DFT results

According to r2SCAN+rVV10 (on a learned potential's structures, which DFT didn't relax again where its forces were small, with any size correction from that potential's own relaxations), TlInCl2 (P4mm) (ion: Cl, by: vacancy, directions: 3) has a migration barrier E_m for 3D Cl diffusion by the vacancy mechanism of 0.31 eV.